Calculated properties

PBEsol on HSE06 geometries gives a substitutional Mo impurity at the Ge site (MoGe) in tetragonal germania (charge +1, spin 1/2, about D2h symmetry) a total germanium spin population of 0.07 electrons, a total molybdenum spin population of 0.76 electrons and a total oxygen spin population of 0.17 electrons.